Relaxed structures from a DFT study of these cases:
- a P vacancy with added F near the interface of pseudomorphic In0.5Ga0.5As on InP(001)
- a P vacancy near the interface of pseudomorphic In0.5Ga0.5As on InP(001)

They can include metastable forms and reference structures, such as a clean host or a free molecule. Learned potentials proposed many of the starting structures, and made any amorphous part.

A periodic cell (As56FGa24In72P39), relaxed in r2SCAN:
192
Lattice="11.8138 0 0 0 11.8138 0 0 0 35.5036" pbc="T T T"
As 4.369 1.564 0.759
As 10.274 1.562 0.76
As 1.528 4.332 0.758
As 7.433 4.33 0.758
As 4.368 7.47 0.759
As 10.275 7.47 0.759
As 1.525 10.235 0.755
As 7.434 10.238 0.759
Ga 2.949 2.951 2.236
Ga 8.855 2.95 2.236
In 5.902 5.902 2.202
In 11.809 5.903 2.201
Ga 2.947 8.857 2.235
Ga 8.856 8.857 2.236
In 5.902 11.81 2.202
In 11.809 11.808 2.201
As 1.594 1.46 3.687
As 7.501 1.46 3.686
As 4.296 4.447 3.688
As 10.204 4.448 3.686
As 1.594 7.367 3.686
As 7.502 7.367 3.686
As 4.296 10.354 3.685
As 10.204 10.354 3.687
In 5.901 2.956 5.142
In 11.807 2.958 5.142
In 5.9 8.864 5.141
In 11.808 8.863 5.142
Ga 2.947 0.002 5.168
Ga 8.853 0.004 5.168
Ga 2.946 5.91 5.169
Ga 8.854 5.91 5.168
As 4.31 1.483 6.624
As 10.216 1.485 6.624
As 1.578 4.439 6.627
As 7.487 4.435 6.624
As 4.309 7.391 6.624
As 10.216 7.391 6.625
As 1.58 10.341 6.625
As 7.485 10.344 6.625
In 5.899 0.01 8.106
In 11.807 0.01 8.101
Ga 2.946 2.963 8.085
Ga 8.852 2.963 8.087
In 5.899 5.916 8.101
In 11.805 5.92 8.109
Ga 2.946 8.868 8.088
Ga 8.852 8.871 8.085
As 1.587 1.497 9.561
As 7.493 1.499 9.566
As 4.303 4.434 9.562
As 10.206 4.435 9.565
As 1.587 7.407 9.57
As 7.493 7.404 9.56
As 4.3 10.342 9.566
As 10.207 10.344 9.56
Ga 2.943 0.016 11.025
Ga 8.855 0.016 11.023
In 5.899 2.971 11.047
In 11.807 2.968 11.041
Ga 2.945 5.916 11.026
Ga 8.848 5.924 11.024
In 5.899 8.873 11.041
In 11.81 8.89 11.045
As 4.304 1.48 12.504
As 10.22 1.479 12.502
As 1.585 4.452 12.505
As 7.482 4.47 12.508
As 4.304 7.386 12.499
As 10.224 7.385 12.49
As 1.571 10.393 12.516
As 7.49 10.368 12.497
Ga 8.86 2.979 13.936
Ga 2.934 8.88 13.933
Ga 8.868 8.882 13.927
In 5.9 0.02 13.994
In 0 0.056 14.036
Ga 2.941 2.959 13.961
In 5.883 5.928 14.012
In 11.812 5.927 13.994
As 7.503 1.534 15.419
As 10.222 4.417 15.434
As 1.593 7.435 15.436
As 7.521 7.432 15.416
As 4.282 10.33 15.421
As 10.218 10.323 15.434
As 1.582 1.566 15.512
As 4.271 4.421 15.453
Ga 8.87 0.036 16.842
In 5.893 2.969 16.924
Ga 2.898 5.912 16.899
Ga 8.873 5.922 16.856
In 11.787 8.847 16.948
In 5.921 8.896 16.883
Ga 2.936 11.809 16.892
In 0.022 3.091 17.042
As 10.304 1.39 18.335
As 7.47 4.523 18.325
As 4.437 7.252 18.295
As 7.416 10.498 18.309
As 4.327 1.421 18.35
As 10.265 7.278 18.375
As 1.545 10.378 18.404
As 1.448 4.762 18.548
In 3.199 8.903 19.85
In 8.823 8.903 19.836
In 5.917 0.076 19.937
In 2.886 3.008 19.88
In 8.906 2.977 19.888
In 5.964 5.905 19.944
In 11.804 11.804 19.963
In 11.81 6.324 20.338
P 1.472 1.496 21.391
P 7.426 1.51 21.39
P 4.497 4.362 21.35
P 10.359 4.442 21.389
F 2.683 7.417 21.406
P 7.412 7.406 21.392
P 10.329 10.286 21.368
P 4.511 10.364 21.424
In 11.786 8.482 22.506
In 8.894 11.799 22.844
In 5.913 2.893 22.894
In -0.001 2.97 22.862
In 8.837 5.85 22.881
In 3.189 5.865 22.888
In 5.966 8.863 22.889
In 2.9 11.757 22.855
P 1.391 10.12 24.126
P 4.393 1.427 24.326
P 10.364 1.459 24.326
P 1.506 4.498 24.267
P 10.321 7.351 24.314
P 7.364 4.386 24.361
P 4.499 7.403 24.382
P 7.415 10.357 24.351
In 0.022 11.685 25.69
In 8.875 2.917 25.816
In 2.941 2.957 25.777
In 11.811 5.911 25.793
In 8.882 8.847 25.801
In 2.905 8.856 25.763
In 5.895 11.799 25.816
In 5.932 5.878 25.856
P 1.463 1.413 27.196
P 7.381 1.453 27.287
P 4.419 4.404 27.287
P 10.356 4.409 27.27
P 1.478 7.366 27.279
P 7.407 7.372 27.294
P 4.406 10.308 27.258
P 10.36 10.316 27.273
In 0.008 2.895 28.718
In 5.894 8.839 28.747
In 2.947 11.806 28.733
In 5.906 2.932 28.763
In 2.946 5.887 28.764
In 8.881 5.883 28.764
In 0.008 8.841 28.762
In 8.869 11.788 28.752
P 4.417 1.462 30.229
P 10.335 1.463 30.228
P 1.473 4.38 30.215
P 7.392 4.407 30.232
P 4.421 7.372 30.235
P 10.34 7.374 30.241
P 1.487 10.322 30.229
P 7.385 10.307 30.223
In 2.95 2.934 31.732
In 8.863 2.935 31.73
In 0.004 5.875 31.688
In 5.908 5.891 31.694
In 2.953 8.85 31.733
In 8.856 8.843 31.732
In 0.001 11.797 31.695
In 5.906 11.794 31.688
P 1.467 1.44 33.196
P 7.374 1.439 33.189
P 4.432 4.439 33.19
P 10.34 4.437 33.195
P 1.469 7.342 33.187
P 7.374 7.347 33.196
P 4.435 10.348 33.195
P 10.338 10.346 33.191
In 5.905 2.941 34.648
In 11.811 8.845 34.646
In 11.812 2.941 34.654
In 2.953 5.896 34.702
In 8.859 5.896 34.704
In 5.905 8.849 34.653
In 2.952 11.803 34.705
In 8.858 11.803 34.702

A periodic cell (As56FGa24In72P39, charge +1, net moment 1 μB), relaxed in r2SCAN:
192
Lattice="11.8138 0 0 0 11.8138 0 0 0 35.5036" pbc="T T T"
As 4.379 1.564 0.768
As 10.285 1.564 0.769
As 1.537 4.33 0.769
As 7.444 4.33 0.768
As 4.378 7.47 0.769
As 10.286 7.471 0.768
As 1.537 10.236 0.768
As 7.444 10.238 0.769
Ga 2.958 2.949 2.243
Ga 8.864 2.949 2.243
In 0.004 5.902 2.208
In 5.911 5.901 2.207
Ga 2.957 8.855 2.243
Ga 8.864 8.856 2.243
In 0.004 11.808 2.207
In 5.911 11.808 2.208
As 1.603 1.457 3.69
As 7.511 1.457 3.689
As 4.306 4.446 3.69
As 10.213 4.446 3.69
As 1.604 7.364 3.689
As 7.51 7.364 3.69
As 4.305 10.352 3.69
As 10.212 10.353 3.689
In 0.001 2.953 5.14
In 5.908 2.952 5.138
In 0.001 8.859 5.137
In 5.907 8.859 5.14
Ga 2.954 0 5.167
Ga 8.861 0 5.167
Ga 2.954 5.907 5.167
Ga 8.861 5.907 5.166
As 4.316 1.481 6.621
As 10.222 1.481 6.622
As 1.586 4.433 6.622
As 7.493 4.431 6.62
As 4.314 7.388 6.623
As 10.223 7.388 6.62
As 1.585 10.338 6.62
As 7.493 10.339 6.621
In 5.904 0.004 8.093
In 11.811 0.003 8.091
Ga 2.951 2.958 8.075
Ga 8.857 2.958 8.077
In 5.904 5.909 8.091
In 11.811 5.913 8.093
Ga 2.948 8.865 8.077
Ga 8.857 8.864 8.075
As 1.591 1.49 9.551
As 7.497 1.491 9.555
As 4.306 4.429 9.554
As 10.211 4.433 9.553
As 1.588 7.401 9.559
As 7.498 7.396 9.55
As 4.303 10.339 9.553
As 10.211 10.338 9.553
Ga 2.946 0.011 11.005
Ga 8.855 0.008 11.005
In 5.901 2.961 11.027
In 11.809 2.962 11.018
Ga 2.948 5.915 11.004
Ga 8.853 5.916 11.005
In 5.9 8.867 11.017
In 11.803 8.873 11.03
As 4.308 1.472 12.49
As 10.218 1.476 12.482
As 1.582 4.455 12.482
As 7.489 4.456 12.488
As 4.312 7.378 12.483
As 10.207 7.382 12.491
As 1.577 10.372 12.49
As 7.483 10.362 12.481
Ga 2.945 2.969 13.917
Ga 8.855 2.964 13.916
Ga 2.947 8.875 13.906
Ga 8.836 8.873 13.92
In 5.9 0.009 13.976
In 11.807 0.029 13.982
In 5.9 5.919 13.977
In 11.802 5.916 13.967
As 1.589 1.544 15.435
As 7.499 1.522 15.413
As 4.3 4.408 15.421
As 10.206 4.414 15.417
As 1.593 7.429 15.401
As 7.484 7.431 15.436
As 4.293 10.315 15.415
As 10.191 10.33 15.404
Ga 2.954 0.022 16.83
Ga 8.845 0.018 16.839
Ga 2.943 5.925 16.819
Ga 8.845 5.91 16.837
In 5.904 2.961 16.918
In 11.804 2.997 16.942
In 5.868 8.871 16.938
In 11.796 8.879 16.873
As 4.356 1.385 18.337
As 10.258 1.401 18.335
As 7.439 4.547 18.341
As 10.256 7.325 18.316
As 1.495 10.471 18.304
As 7.43 10.451 18.333
As 1.574 4.576 18.374
As 4.321 7.264 18.376
In 2.902 8.909 19.832
In 11.805 0.038 19.934
In 2.967 2.954 19.913
In 8.867 2.985 19.895
In 11.797 5.965 19.902
In 8.827 8.867 19.881
In 5.88 11.805 19.943
In 5.902 5.899 19.966
F 1.09 7.828 20.878
P 1.472 1.504 21.397
P 7.383 1.493 21.388
P 4.441 4.4 21.413
P 10.39 4.451 21.408
P 7.376 7.407 21.396
P 4.394 10.271 21.405
P 10.35 10.307 21.353
In 2.958 0.01 22.854
In 5.92 2.939 22.908
In 0.016 2.953 22.911
In 2.927 5.906 22.854
In 8.851 5.902 22.855
In 5.9 8.838 22.908
In 11.793 8.881 22.856
In 8.865 11.803 22.851
P 4.443 1.446 24.35
P 10.344 1.45 24.335
P 7.41 4.419 24.349
P 10.387 7.34 24.306
P 1.518 10.287 24.304
P 7.401 10.325 24.334
P 1.501 4.413 24.366
P 4.431 7.347 24.351
In 2.979 2.924 25.843
In 8.88 2.931 25.834
In 0.029 5.88 25.844
In 5.925 5.879 25.835
In 2.977 8.825 25.84
In 8.893 8.845 25.803
In 0.011 11.775 25.803
In 5.927 11.79 25.834
P 1.486 1.435 27.284
P 7.396 1.459 27.299
P 4.447 4.411 27.305
P 10.352 4.413 27.299
P 1.488 7.368 27.308
P 7.415 7.367 27.28
P 4.445 10.317 27.297
P 10.355 10.315 27.287
In 0.016 2.925 28.773
In 5.923 2.934 28.789
In 2.968 5.888 28.791
In 8.876 5.89 28.785
In 0.011 8.845 28.788
In 5.931 8.84 28.773
In 2.967 11.79 28.787
In 8.876 11.795 28.779
P 10.344 1.467 30.248
P 1.493 4.399 30.247
P 4.444 7.378 30.247
P 7.404 10.312 30.248
P 4.434 1.467 30.252
P 7.403 4.409 30.253
P 10.342 7.377 30.254
P 1.493 10.313 30.256
In 0.012 5.888 31.712
In 5.919 5.893 31.717
In 0.011 11.8 31.718
In 5.919 11.797 31.713
In 2.965 2.938 31.758
In 8.874 2.938 31.755
In 2.969 8.844 31.755
In 8.871 8.846 31.759
P 1.479 1.442 33.21
P 7.387 1.441 33.206
P 4.445 4.442 33.208
P 10.352 4.441 33.208
P 1.481 7.346 33.205
P 7.386 7.349 33.21
P 4.446 10.349 33.208
P 10.351 10.349 33.21
In 0.009 2.943 34.667
In 5.916 2.942 34.665
In 2.962 5.896 34.719
In 8.87 5.896 34.719
In 0.01 8.848 34.664
In 5.915 8.85 34.667
In 2.963 11.803 34.719
In 8.868 11.804 34.72

A periodic cell (As56FGa24In72P39, charge +1, net moment 1 μB), relaxed in r2SCAN:
192
Lattice="11.8138 0 0 0 11.8138 0 0 0 35.5036" pbc="T T T"
As 4.372 1.567 0.765
As 10.278 1.566 0.765
As 1.53 4.333 0.765
As 7.436 4.333 0.765
As 4.37 7.473 0.764
As 10.279 7.474 0.764
As 1.53 10.24 0.765
As 7.437 10.241 0.766
Ga 2.951 2.952 2.24
Ga 8.858 2.951 2.24
In 5.904 5.905 2.205
In 11.812 5.905 2.205
Ga 2.951 8.858 2.24
Ga 8.858 8.859 2.24
In 5.905 11.812 2.205
In 11.811 11.811 2.205
As 1.599 1.459 3.687
As 7.506 1.459 3.687
As 4.301 4.448 3.688
As 10.208 4.447 3.687
As 1.599 7.366 3.687
As 7.505 7.366 3.687
As 4.301 10.354 3.686
As 10.208 10.354 3.687
In 5.904 2.954 5.136
In 11.81 2.955 5.137
In 5.903 8.861 5.137
In 11.811 8.861 5.136
Ga 2.95 0.001 5.164
Ga 8.857 0.001 5.165
Ga 2.95 5.908 5.165
Ga 8.857 5.908 5.164
As 4.314 1.48 6.618
As 10.22 1.481 6.619
As 1.584 4.432 6.619
As 7.491 4.431 6.618
As 4.312 7.388 6.62
As 10.222 7.387 6.619
As 1.584 10.338 6.618
As 7.49 10.338 6.619
In 5.903 0.004 8.091
In 11.809 0.003 8.089
Ga 2.95 2.957 8.073
Ga 8.856 2.958 8.075
In 5.903 5.91 8.088
In 11.811 5.911 8.093
Ga 2.947 8.866 8.076
Ga 8.856 8.864 8.073
As 1.591 1.489 9.549
As 7.498 7.395 9.549
As 7.498 1.489 9.554
As 4.306 4.428 9.55
As 10.212 4.429 9.553
As 1.59 7.398 9.557
As 4.304 10.337 9.553
As 10.211 10.336 9.55
Ga 2.947 0.009 11.004
Ga 8.856 0.005 11.005
In 5.901 2.96 11.024
In 11.809 2.957 11.019
Ga 2.953 5.914 11.003
Ga 8.854 5.914 11.004
In 5.902 8.866 11.018
In 11.801 8.867 11.026
As 4.309 1.472 12.488
As 10.221 1.468 12.486
As 1.582 4.455 12.478
As 7.491 4.453 12.486
As 4.322 7.372 12.486
As 10.206 7.38 12.491
As 1.582 10.362 12.483
As 7.488 10.357 12.484
Ga 2.948 2.974 13.912
Ga 8.855 2.96 13.913
Ga 2.951 8.868 13.903
Ga 8.839 8.869 13.928
In 5.901 0.006 13.973
In 11.808 0.008 13.979
In 5.915 5.919 13.986
In 11.805 5.915 13.965
As 1.596 1.532 15.413
As 7.503 1.516 15.41
As 4.301 4.416 15.42
As 10.205 4.415 15.412
As 1.594 7.426 15.402
As 4.298 10.305 15.408
As 10.203 10.309 15.417
As 7.5 7.427 15.457
Ga 2.957 0.017 16.812
Ga 8.846 0.002 16.831
Ga 2.942 5.93 16.827
In 5.905 2.962 16.905
In 11.793 2.969 16.91
Ga 8.877 5.913 16.865
In 5.861 8.859 16.945
In 11.801 8.852 16.902
As 4.378 1.361 18.317
As 10.246 1.397 18.323
As 1.578 4.522 18.334
As 7.433 4.552 18.334
As 7.447 10.427 18.33
As 1.494 10.489 18.293
As 4.29 7.289 18.403
As 10.329 7.27 18.39
In 11.796 0.044 19.926
In 2.971 2.917 19.878
In 8.836 2.965 19.878
In 8.85 8.844 19.879
In 2.948 9.02 19.86
In 5.916 11.81 19.932
In 0.039 5.822 19.984
In 5.898 5.915 19.952
F 1.401 8.269 21.269
P 10.323 10.337 21.348
P 1.466 1.504 21.392
P 7.371 1.501 21.392
P 4.444 4.377 21.37
P 10.334 4.385 21.424
P 7.373 7.407 21.394
P 4.442 10.332 21.424
In 2.885 5.803 22.804
In 2.963 0.035 22.862
In 11.795 2.915 22.916
In 5.918 2.952 22.908
In 8.856 5.913 22.851
In 5.89 8.832 22.903
In 11.809 8.986 22.867
In 8.837 11.804 22.853
P 7.398 4.442 24.346
P 4.352 7.333 24.279
P 10.407 7.373 24.272
P 1.52 10.348 24.342
P 7.382 10.319 24.338
P 10.312 1.437 24.354
P 4.441 1.471 24.359
P 1.456 4.395 24.366
In 2.965 2.935 25.849
In 8.857 2.944 25.834
In 0.007 5.903 25.834
In 5.877 5.897 25.799
In 2.958 8.827 25.826
In 8.894 8.843 25.789
In 5.915 11.794 25.834
In 11.809 11.795 25.833
P 7.386 7.374 27.249
P 1.472 1.457 27.298
P 7.381 1.466 27.299
P 4.432 4.428 27.3
P 10.337 4.427 27.29
P 1.475 7.374 27.303
P 4.43 10.316 27.287
P 10.339 10.315 27.292
In 5.907 2.944 28.783
In 11.813 2.946 28.777
In 2.954 5.899 28.791
In 8.847 5.9 28.767
In 5.922 8.847 28.763
In 11.811 8.848 28.788
In 2.954 11.792 28.782
In 8.862 11.801 28.779
P 4.421 1.472 30.245
P 10.332 1.475 30.244
P 1.481 4.412 30.249
P 7.388 4.415 30.247
P 4.435 7.386 30.242
P 10.32 7.378 30.244
P 7.39 10.317 30.244
P 1.481 10.316 30.253
In 5.907 5.899 31.713
In 11.808 5.897 31.709
In 0 11.807 31.713
In 5.907 11.804 31.709
In 2.953 2.942 31.753
In 8.861 2.945 31.75
In 2.959 8.85 31.752
In 8.859 8.851 31.754
P 1.469 1.446 33.207
P 7.376 1.446 33.202
P 4.434 4.446 33.203
P 10.34 4.446 33.205
P 1.469 7.352 33.2
P 7.376 7.353 33.207
P 4.436 10.354 33.205
P 10.341 10.354 33.204
In 5.906 2.947 34.661
In 11.813 2.948 34.664
In 2.951 5.9 34.714
In 8.859 5.901 34.717
In 0.001 8.854 34.66
In 5.906 8.855 34.664
In 2.953 11.808 34.717
In 8.859 11.808 34.715

A periodic cell (As56FGa24In72P39, charge +2), relaxed in r2SCAN:
192
Lattice="11.8138 0 0 0 11.8138 0 0 0 35.5036" pbc="T T T"
As 4.374 1.57 0.768
As 10.28 1.571 0.768
As 1.531 4.337 0.767
As 7.439 4.336 0.768
As 4.373 7.478 0.767
As 10.281 7.476 0.768
As 1.533 10.242 0.767
As 7.439 10.243 0.768
In 0 0 2.202
In 5.907 0.001 2.203
Ga 2.953 2.955 2.239
Ga 8.86 2.954 2.239
In -0.001 5.907 2.204
In 5.906 5.908 2.202
Ga 2.954 8.862 2.239
Ga 8.86 8.861 2.239
As 1.601 1.46 3.682
As 7.509 1.46 3.683
As 10.21 4.449 3.683
As 4.303 4.451 3.683
As 1.602 7.367 3.682
As 7.508 7.367 3.682
As 4.304 10.357 3.683
As 10.21 10.357 3.682
In 0 2.955 5.126
In 5.906 2.956 5.125
In 0 8.863 5.125
In 5.907 8.863 5.126
Ga 2.953 0.003 5.155
Ga 8.86 0.002 5.155
Ga 2.953 5.91 5.155
Ga 8.859 5.909 5.155
As 4.317 1.483 6.608
As 10.224 1.482 6.609
As 1.587 4.432 6.608
As 7.494 4.431 6.608
As 4.317 7.39 6.608
As 10.224 7.389 6.607
As 1.587 10.338 6.607
As 7.495 10.338 6.609
In -0.001 0.003 8.07
In 5.906 0.005 8.07
Ga 2.953 2.959 8.056
Ga 8.859 2.958 8.056
In 5.905 5.91 8.07
In 11.811 5.911 8.07
Ga 2.953 8.867 8.056
Ga 8.861 8.864 8.056
As 1.596 1.488 9.532
As 7.502 1.487 9.535
As 4.309 4.43 9.536
As 10.214 4.43 9.536
As 1.593 7.397 9.533
As 7.503 7.393 9.532
As 4.309 10.339 9.535
As 10.216 10.336 9.536
Ga 2.954 0.011 10.977
Ga 8.86 0.006 10.979
In 5.907 2.959 10.995
In 11.811 2.956 10.991
Ga 2.95 5.916 10.974
Ga 8.855 5.911 10.979
In 0 8.866 10.996
In 5.911 8.868 10.989
As 4.318 1.471 12.466
As 10.222 1.47 12.463
As 7.496 4.447 12.467
As 1.585 4.451 12.455
As 4.319 7.38 12.455
As 10.218 7.377 12.461
As 1.588 10.365 12.46
As 7.495 10.358 12.462
In 5.913 0.012 13.944
In 11.808 0.006 13.942
Ga 2.953 2.971 13.876
Ga 8.856 2.953 13.891
In 5.896 5.909 13.933
In 11.797 5.898 13.932
Ga 2.966 8.883 13.87
Ga 8.861 8.871 13.883
As 1.599 7.425 15.35
As 1.599 1.528 15.381
As 7.51 1.512 15.402
As 4.304 4.404 15.395
As 10.207 4.399 15.402
As 7.502 7.415 15.381
As 4.311 10.319 15.395
As 10.206 10.316 15.395
Ga 2.972 0.044 16.787
Ga 8.86 0.006 16.822
Ga 2.937 5.936 16.758
Ga 8.828 5.893 16.798
In 0.014 8.855 16.837
In 11.803 2.942 16.887
In 5.907 2.959 16.886
In 5.93 8.877 16.872
As 4.369 1.39 18.327
As 10.271 1.371 18.337
As 1.596 4.527 18.311
As 7.437 4.531 18.332
As 4.384 7.241 18.302
As 10.235 7.334 18.278
As 7.458 10.442 18.334
As 1.497 10.491 18.27
In 3.243 9.147 19.593
In 11.545 5.631 19.679
In 5.932 0.033 19.927
In 2.964 2.942 19.907
In 8.821 2.921 19.878
In 8.851 8.869 19.903
In 11.808 0.009 19.956
In 5.917 5.901 19.959
P 1.47 1.5 21.391
P 7.377 1.494 21.425
P 10.308 4.372 21.434
P 4.375 4.468 21.404
P 7.379 7.407 21.391
P 10.423 10.234 21.395
P 4.459 10.337 21.424
F 1.461 7.354 22.093
In 2.945 0.024 22.869
In 0.005 2.922 22.914
In 5.879 2.976 22.905
In 8.829 5.91 22.874
In 5.931 8.85 22.908
In 8.895 11.773 22.859
In 2.941 5.904 22.993
In 0.02 8.826 23.016
P 7.398 10.339 24.348
P 4.425 1.47 24.351
P 10.33 1.451 24.35
P 1.44 4.428 24.375
P 7.38 4.431 24.354
P 10.333 7.327 24.367
P 4.423 7.412 24.367
P 1.525 10.331 24.359
In 5.915 0 25.841
In 8.854 2.94 25.842
In 5.904 5.898 25.85
In 8.863 8.857 25.847
In 11.812 11.8 25.844
In 2.957 2.945 25.853
In 11.801 5.889 25.899
In 2.966 8.867 25.896
P 1.474 1.465 27.3
P 7.382 1.471 27.307
P 4.427 4.428 27.307
P 10.322 4.407 27.323
P 1.475 7.379 27.321
P 7.382 7.378 27.3
P 4.449 10.348 27.321
P 10.341 10.327 27.305
In 2.956 0.002 28.806
In -0.001 2.937 28.803
In 5.906 2.95 28.797
In 2.955 5.901 28.81
In 8.852 5.9 28.805
In 5.916 8.857 28.804
In 11.812 8.857 28.809
In 8.861 11.808 28.798
P 4.425 1.486 30.262
P 10.33 1.475 30.262
P 1.48 4.413 30.259
P 7.383 4.417 30.262
P 4.428 7.389 30.259
P 10.327 7.386 30.259
P 1.484 10.328 30.26
P 7.395 10.326 30.262
In 5.906 5.904 31.73
In 11.812 5.901 31.724
In 0.001 11.809 31.73
In 5.908 11.811 31.725
In 8.86 2.949 31.767
In 2.953 2.951 31.772
In 2.956 8.858 31.767
In 8.862 8.857 31.772
P 1.47 1.451 33.214
P 7.377 1.451 33.212
P 4.434 4.453 33.215
P 10.342 4.451 33.212
P 1.47 7.357 33.208
P 7.377 7.357 33.214
P 4.437 10.36 33.212
P 10.344 10.357 33.215
In 0 2.952 34.67
In 5.907 2.952 34.67
In 2.952 5.907 34.724
In 8.861 5.905 34.724
In 0.002 8.857 34.67
In 5.907 8.86 34.67
In 2.954 11.812 34.724
In 8.861 11.812 34.724

A periodic cell (As56FGa24In72P39, charge +1, net moment 1 μB), relaxed in r2SCAN:
192
Lattice="11.8138 0 0 0 11.8138 0 0 0 35.5036" pbc="T T T"
As 4.375 1.565 0.768
As 10.281 1.564 0.768
As 1.534 4.331 0.767
As 7.44 4.33 0.767
As 4.375 7.471 0.768
As 10.282 7.471 0.768
As 1.533 10.237 0.766
As 7.44 10.238 0.768
Ga 2.954 2.95 2.241
Ga 8.861 2.95 2.241
In 0.001 5.902 2.205
In 5.908 5.902 2.205
Ga 2.954 8.856 2.241
Ga 8.861 8.857 2.241
In 0.001 11.809 2.205
In 5.908 11.809 2.206
As 1.6 1.458 3.688
As 7.508 1.457 3.688
As 4.303 4.447 3.688
As 10.21 4.447 3.688
As 1.601 7.364 3.687
As 7.507 7.364 3.688
As 4.303 10.353 3.688
As 10.21 10.354 3.688
In 5.906 2.953 5.135
In 11.812 2.954 5.136
In 5.905 8.86 5.136
In 11.813 8.86 5.135
Ga 2.952 0 5.164
Ga 8.859 0.001 5.164
Ga 2.951 5.908 5.164
Ga 8.858 5.907 5.163
As 4.315 1.481 6.618
As 10.221 1.482 6.619
As 1.584 4.433 6.619
As 7.492 4.431 6.617
As 4.314 7.388 6.619
As 10.222 7.388 6.617
As 1.585 10.338 6.617
As 7.491 10.338 6.618
In 5.904 0.005 8.089
In 11.811 0.004 8.087
Ga 2.951 2.958 8.071
Ga 8.856 2.958 8.073
In 5.903 5.91 8.087
In 11.809 5.913 8.089
Ga 2.949 8.866 8.073
Ga 8.857 8.865 8.071
As 1.592 1.49 9.547
As 4.307 4.429 9.55
As 7.498 7.396 9.547
As 10.212 10.338 9.549
As 7.498 1.49 9.551
As 10.211 4.431 9.55
As 1.589 7.4 9.552
As 4.304 10.338 9.551
Ga 2.949 0.011 11.001
Ga 8.857 0.008 11.001
In 5.903 2.961 11.021
In 11.81 2.961 11.015
Ga 2.948 5.914 10.997
Ga 8.852 5.915 11.001
In 5.904 8.868 11.014
In 11.808 8.874 11.021
As 4.311 1.472 12.486
As 10.22 1.473 12.48
As 1.585 4.451 12.479
As 7.49 4.455 12.486
As 4.311 7.378 12.475
As 10.216 7.38 12.48
As 1.579 10.373 12.486
As 7.489 10.361 12.479
Ga 2.948 2.965 13.915
Ga 8.858 2.962 13.912
Ga 2.95 8.876 13.898
Ga 8.854 8.873 13.908
In 5.905 0.011 13.97
In 11.81 0.028 13.982
In 5.891 5.914 13.969
In 11.804 5.911 13.961
As 1.59 1.544 15.436
As 7.505 1.52 15.41
As 4.295 4.408 15.423
As 10.213 4.408 15.414
As 1.596 7.427 15.393
As 7.497 7.422 15.405
As 4.295 10.315 15.408
As 10.206 10.322 15.407
Ga 2.956 0.021 16.827
Ga 8.86 0.017 16.832
Ga 2.927 5.923 16.82
Ga 8.845 5.906 16.821
In 5.905 2.959 16.911
In 5.905 8.878 16.897
In 11.804 8.859 16.881
In 0.003 3.006 16.951
As 4.353 1.388 18.334
As 10.278 1.387 18.331
As 7.455 4.53 18.329
As 4.387 7.238 18.332
As 10.236 7.318 18.305
As 1.507 10.452 18.321
As 7.435 10.458 18.323
As 1.556 4.6 18.401
In 3.139 9.013 19.733
In 5.915 0.029 19.934
In 2.965 2.962 19.909
In 8.867 2.958 19.889
In 11.696 5.92 19.927
In 8.825 8.873 19.876
In 11.812 0.029 19.952
In 5.935 5.879 19.968
F 0.64 7.552 21.212
P 1.475 1.508 21.398
P 7.388 1.505 21.4
P 4.456 4.394 21.402
P 10.344 4.404 21.43
P 7.385 7.405 21.397
P 4.463 10.32 21.43
P 10.325 10.323 21.357
In 2.957 5.96 22.796
In 2.938 0.002 22.859
In 8.864 0.002 22.86
In 5.907 2.934 22.915
In 0.024 2.955 22.925
In 8.832 5.886 22.872
In 5.93 8.835 22.927
In 11.704 8.85 22.871
P 10.351 1.451 24.345
P 1.519 4.456 24.327
P 10.34 7.324 24.346
P 1.492 10.256 24.279
P 4.426 1.441 24.352
P 7.392 4.407 24.364
P 4.444 7.355 24.356
P 7.409 10.337 24.351
In 2.965 2.945 25.825
In 8.879 2.928 25.841
In 0.032 5.875 25.841
In 5.918 5.88 25.847
In 2.968 8.826 25.831
In 8.876 8.844 25.833
In 0.017 11.76 25.797
In 5.916 11.793 25.841
P 1.482 1.441 27.27
P 7.391 1.458 27.303
P 4.436 4.41 27.307
P 10.353 4.412 27.3
P 1.485 7.368 27.306
P 7.4 7.366 27.3
P 4.433 10.317 27.296
P 10.355 10.316 27.295
In 0.012 2.919 28.771
In 5.916 2.935 28.789
In 2.961 5.889 28.792
In 8.876 5.889 28.788
In 0.01 8.844 28.79
In 5.915 8.842 28.781
In 2.96 11.799 28.781
In 8.872 11.795 28.782
P 1.486 4.396 30.246
P 7.397 10.313 30.249
P 4.429 1.468 30.252
P 10.34 1.467 30.251
P 7.398 4.408 30.253
P 4.433 7.376 30.253
P 10.341 7.377 30.257
P 1.491 10.317 30.254
In 0.009 5.886 31.713
In 5.915 5.893 31.717
In 0.007 11.799 31.717
In 5.914 11.798 31.713
In 2.96 2.938 31.757
In 8.869 2.938 31.755
In 2.962 8.847 31.757
In 8.866 8.846 31.758
P 1.475 1.442 33.21
P 7.382 1.441 33.207
P 4.44 4.442 33.208
P 10.348 4.441 33.209
P 1.476 7.346 33.206
P 7.382 7.349 33.21
P 4.441 10.35 33.209
P 10.347 10.349 33.209
In 0.004 2.943 34.666
In 5.911 2.943 34.664
In 2.958 5.897 34.718
In 8.865 5.897 34.719
In 0.004 8.848 34.663
In 5.911 8.85 34.666
In 2.958 11.804 34.719
In 8.864 11.804 34.718
